[optB86b-vdW] V4Mo5(110) (I4/mmm), 12.9 Å thin film: work function = 4.8 eV
[GGA-PBEsol] Au4MgIn7 (Fd-3m), two widely spaced dopants: density of states within about 0.4 eV of the Fermi level = 0.327 states/eV per atom